At the DFT-r2SCAN level, monoclinic YFeAl₄ intermetallic (space group P2₁/m) shows a bulk modulus B_0 of 90 GPa.
At the r2SCAN+rVV10 level, Er4Sb3Se (space group I4/mmm) (remark: 4f moments left out) shows a total magnetic moment per atom of 0.00 Bohr magnetons per atom.